First-principles data

Si₃H₈* → SiH₃SiH₂* + SiH₃* on Si-terminated Mo₃Si(110) with 8.9 preadsorbed Si atoms/nm², cell cross-section 1.35 nm^2 by harmonic transition-state theory on optB88-vdW//rev-vdW-DF2 (remark: the same calculation in rev-vdW-DF2 missed its lab check on clean surfaces' barriers) -> log10 of the forward rate constant in s⁻¹ (200 °C) 2.3, log10 of the forward rate constant in s⁻¹ (300 °C) 3.9, log10 of the forward rate constant in s⁻¹ (400 °C) 5.0, log10 of the backward rate constant in s⁻¹ (300 °C, per site at unit coverages) -5.1, log10 of the reaction probability per collision from the gas (300 °C) -6.4
MoOF₄* + B* → MoOF₃* + BF* on Mo(110) predosed to 23.2 B per nm², cell cross-section 1.12 nm^2 by harmonic transition-state theory on optB88-vdW//rev-vdW-DF2 (remark: the same calculation in rev-vdW-DF2 missed its lab check on clean surfaces' barriers; the barrier may be too high, as the path starts above the reactants' lowest state; the barrier may be too low, as DFT didn't follow the whole path; DFT didn't follow the whole path; may be too fast, as any rise to the separated fragments isn't counted) -> log10 of the forward rate constant in s⁻¹ (200 °C, per site at unit coverages) 4.5, log10 of the forward rate constant in s⁻¹ (300 °C, per site at unit coverages) 6.0, log10 of the forward rate constant in s⁻¹ (400 °C, per site at unit coverages) 7.0
carbon-depositing step CNH₂* → NH₂* + C* on mixed aluminum/ruthenium-terminated RuAl(110) by harmonic transition-state theory on rev-vdW-DF2 (remark: this method missed its lab check on barriers) -> log10 of the forward rate constant in s⁻¹ (200 °C) -0.1, log10 of the forward rate constant in s⁻¹ (300 °C) 2.2, log10 of the forward rate constant in s⁻¹ (400 °C) 3.7, log10 of the backward rate constant in s⁻¹ (300 °C, per site at unit coverages) 2.7
the reaction SiH4* → SiH3* + H* on Si-terminated TaSi2(10-12) precovered with 17.7 Ta per nm², 1.53 nm² cell by harmonic transition-state theory on RPBE//rev-vdW-DF2 (remark: an adsorbed state may be short-lived; it may split as it lands; the layer has a lower arrangement that the search missed) -> log10 of the forward rate constant in s⁻¹ (200 °C) 12.4, log10 of the forward rate constant in s⁻¹ (300 °C) 12.5, log10 of the forward rate constant in s⁻¹ (400 °C) 12.6
reaction Al(CH3CH(CH2)CH3)Cl* → AlCl* + CH3CH(CH2)CH3* on Al/Cu-terminated θ-CuAl2(101) by harmonic transition-state theory on rev-vdW-DF2 (remark: this method missed its lab check on barriers) -> log10 of the forward rate constant in s⁻¹ (200 °C) 5.3, log10 of the forward rate constant in s⁻¹ (300 °C) 6.5, log10 of the forward rate constant in s⁻¹ (400 °C) 7.4, log10 of the backward rate constant in s⁻¹ (300 °C, per site at unit coverages) 7.1
the reaction Al(N(CH3)2)(CH3O)* → Al(N(CH3)2)* + CH3O* on Al-terminated D023-ZrAl3(110) by harmonic transition-state theory on r2SCAN+rVV10//rev-vdW-DF2 (remark: the same calculation in rev-vdW-DF2 missed its lab check on barriers) -> log10 of the forward rate constant in s⁻¹ (200 °C) 4.6, log10 of the forward rate constant in s⁻¹ (300 °C) 6.1, log10 of the forward rate constant in s⁻¹ (400 °C) 7.2, log10 of the backward rate constant in s⁻¹ (300 °C, per site at unit coverages) 7.1
the reaction SiH3Cl* → SiH2Cl* + H* on Si-terminated tetragonal MoSi2(112) precovered with 9.7 CO per nm², 1.24 nm² cell by harmonic transition-state theory on optB88-vdW//rev-vdW-DF2 (remark: the same calculation in rev-vdW-DF2 missed its lab check on clean surfaces' barriers; the surface itself rearranges; the layer rearranges into a lower form than its reference; an adsorbed state may be short-lived; the layer has a lower arrangement that the search missed; counts from the reactant's rearranged layer; the top may be too high, as its layer is in a higher form than the reactant's; may include a further rebuilding of the surface) -> log10 of the forward rate constant in s⁻¹ (200 °C) -11.1, log10 of the forward rate constant in s⁻¹ (300 °C) -7.1, log10 of the forward rate constant in s⁻¹ (400 °C) -4.3
the reaction SiICH3* → SiCH3* + I* on Si/Ti-terminated Ti5Si3(0001) by harmonic transition-state theory on optB88-vdW//rev-vdW-DF2 (remark: the same calculation in rev-vdW-DF2 missed its lab check on barriers; the program warned about an electronic state; the saddle is mainly another motion than the bond's breaking) -> log10 of the forward rate constant in s⁻¹ (200 °C) 5.4, log10 of the forward rate constant in s⁻¹ (300 °C) 6.7, log10 of the forward rate constant in s⁻¹ (400 °C) 7.6, log10 of the backward rate constant in s⁻¹ (300 °C, per site at unit coverages) -2.4
CH₃CH(CH₃)OH* → CH₃CH(CH₂)OH* + H* on Ru(0001) precovered with 9.8 CO/nm², cell cross-section 1.02 nm^2 by harmonic transition-state theory on rev-vdW-DF2 (remark: this method missed its lab check on clean surfaces' barriers; may be too fast, as any rise to the separated fragments isn't counted) -> log10 of the forward rate constant in s⁻¹ (200 °C) 2.9, log10 of the forward rate constant in s⁻¹ (300 °C) 4.5, log10 of the forward rate constant in s⁻¹ (400 °C) 5.7
CHCCHCHO* fragmentation step giving CCHCHO* + CH* on an Pt(111) slab by harmonic transition-state theory on r2SCAN+rVV10//rev-vdW-DF2 (remark: the same calculation in rev-vdW-DF2 missed its lab check on barriers; the saddle has no imaginary mode on a rigid slab) -> log10 of the forward rate constant in s⁻¹ (200 °C) 1.5, log10 of the forward rate constant in s⁻¹ (300 °C) 3.5, log10 of the forward rate constant in s⁻¹ (400 °C) 4.9, log10 of the backward rate constant in s⁻¹ (300 °C, per site at unit coverages) -3.6
reaction Ta((CH3)3CN)(HN(CH3)2)(N(CH3)2)(NH)* → Ta((CH3)3CN)(N(CH3)2)(NH)* + HN(CH3)2* on N-terminated ε-TaN(10-11) by harmonic transition-state theory on RPBE//rev-vdW-DF2 (remark: only an estimate, as no saddle converged) -> log10 of the forward rate constant in s⁻¹ (200 °C) 9.4, log10 of the forward rate constant in s⁻¹ (300 °C) 10.2, log10 of the forward rate constant in s⁻¹ (400 °C) 10.8, log10 of the backward rate constant in s⁻¹ (300 °C, per site at unit coverages) -3.8
reaction Hf(CH3O)(MeCp)* → Hf(CH3O)* + (MeCp)* on Hf/N-terminated HfN(100) by harmonic transition-state theory on r2SCAN+rVV10//rev-vdW-DF2 (remark: the same calculation in rev-vdW-DF2 missed its lab check on barriers) -> log10 of the forward rate constant in s⁻¹ (200 °C) -8.2, log10 of the forward rate constant in s⁻¹ (300 °C) -4.5, log10 of the forward rate constant in s⁻¹ (400 °C) -2.0, log10 of the backward rate constant in s⁻¹ (300 °C, per site at unit coverages) 6.4